Computed values

According to PBE, Na15Li2Te2 in I4/mmm (no spin) has a volume of 34.3 Å³/atom.